| Compound | Space group | Method | Magnetic moment per atom [μB/atom] |
|---|---|---|---|
| SnS2 | P42/nmc | DFT-r2SCAN | 0.00 |